RPBE//rev-vdW-DF2 run on elementary step IrF₆* → IrF₅* + F* on H-covered Ir(211) with 5.5 preadsorbed H atoms per nm², periodic surface cell of 1.09 square nanometres finished: activation barrier relative to the adsorbed reactant = 0.40 eV, transition-state energy relative to the gas-phase reactant = -0.46 eV
rev-vdW-DF2 run on Al(CH₃)₂Cl_ad → Al(CH₃)Cl_ad + CH₃_ad on F-precovered RuAl(100) (Al-term., 13.0 F_ad/nm²), periodic surface cell of 1.07 square nanometres (remark: this method missed its lab check on clean surfaces' barriers; the surface itself rearranges; the layer rearranges into a higher form than its reference, and a lower one may exist; an adsorbed state may be short-lived; the barrier may be too high, as the path starts above the reactants' lowest state) finished: activation barrier relative to the adsorbed reactant = 0.85 eV
RPBE//rev-vdW-DF2 run on reaction NH₃* → NH₂* + H* on Ru(101̄5) precovered with 2.2 TMM per nm², 1.35 nm² cell, tmm: trimethylenemethane (remark: the layer rearranges into a lower form than its reference; the layer has a lower arrangement that the search missed; counts from the reactant's rearranged layer; the top may be too high, as its layer is in a higher form than the reactant's; the search may have missed a lower arrangement of the layer) finished: activation barrier relative to the adsorbed reactant = 0.63 eV
RPBE//rev-vdW-DF2 run on the reaction Mo((CH3)3CN)2(N(CH3)2)2* → Mo((CH3)3CN)2(N(CH3)2)* + N(CH3)2* on Mo(321) precovered with 1.8 (CH3)3CN per nm², 1.67 nm² cell (remark: it may split as it lands; the reactant is unbound in this method, so this means little) finished: activation barrier relative to the adsorbed reactant = 1.81 eV
RPBE//rev-vdW-DF2 run on elementary step Rh(CO)₂* + * → Rh(CO)* + CO* on Rh(100) (remark: an earlier saddle may be higher) finished: activation barrier relative to the adsorbed reactant = 0.35 eV
RPBE//rev-vdW-DF2 run on elementary reaction cyclo[CH₂CH₂CH₂CH₂CH₂]_ads → cyclo[CH₂CH₂CH₂CH₂CH]_ads + H_ads over Si/Ti-terminated C54-type TiSi₂(131) (axis setting a < b < c) (remark: the reactant is unbound in this method, so this means little) finished: activation barrier relative to the adsorbed reactant = 0.94 eV
r²SCAN+rVV10//rev-vdW-DF2 run on the reaction MoF5* → MoF4* + F* on Mo/Si-terminated tetragonal MoSi2(110) (remark: the same calculation in rev-vdW-DF2 missed its lab check; it probably has a faster way to split) finished: activation barrier relative to the adsorbed reactant = 0.39 eV, transition-state energy relative to the gas-phase reactant = -3.30 eV
optB88-vdW//rev-vdW-DF2 run on Ni(CH₂CHCH₂)₂* → Ni(CH₂CHCH₂)(CH₂CHCH)* + H* step on Ni-terminated δ-Ni₂Si(100), indexed with b < a < c, at an Cl precoverage of 5.7 nm⁻², periodic surface cell of 1.05 square nanometres (remark: the same calculation in rev-vdW-DF2 missed its lab check on clean surfaces' barriers) finished: activation barrier relative to the adsorbed reactant = 1.12 eV, transition-state energy relative to the gas-phase reactant = -0.59 eV
RPBE//rev-vdW-DF2 run on reaction Ni(Me-amd)* → Ni* + Me-amd* on Al-terminated NiAl(100), Me-amd: N,N'-dimethylacetamidinate (remark: an earlier saddle may be higher) finished: activation barrier relative to the adsorbed reactant = 0.50 eV
rev-vdW-DF2 run on elementary step CH₂CHNCCH₂* → CH₂CNCCH₂* + H* at the Co/Si-terminated (110) surface of CoSi₂ (remark: this method missed its lab check; the surface itself rearranges) finished: activation barrier relative to the adsorbed reactant = 0.81 eV